AM05 gives cubic RhSn<sub>2</sub> [Fm-3m] a density of states within about 0.4 eV of the Fermi level of 0.384 states/eV per atom. DFT (PBEsol) predicts that Zn substituting for Ga in GaBPAs [R3m] (under -1.2% of biaxial strain in the (0001) plane (on the ordered crystal's own axes), 1 in 7) has a lattice constant a of 3.560 Å, a lattice constant c of 18.05 Å, a mean distance from the doped site to its 4 nearest neighbours of 2.287 Å and a change in volume per atom of 0.372 %.